Crystal  Case  Theory  Remark  Overall reaction energy per atom removed [eV]
F-terminated bixbyite Y2O3(111) (3.1 F nm⁻²)  reaction Y* + 3 F* + 2 HNMe2(g) → Y vacancy + YF(NMe2)2(g) + 2 HF(g) at a top Y atom (originally bonded to 3 O and 3 F), surface unit cell of 1.94 nm²  rev-vdW-DF2//r2SCAN+rVV10  r2SCAN+rVV10 missed its lab check on which materials etch  10.62
α-AlF3(01-12) at its sixfold site  reaction Al* + 3 F* + 2 Hacac(g) → Al vacancy + AlF(acac)2(g) + 2 HF(g) at a top Al atom (originally bonded to 6 F), 1.92 nm² cell  ωB97M-V//r2SCAN+rVV10  r2SCAN+rVV10 missed its lab check on which materials etch  4.34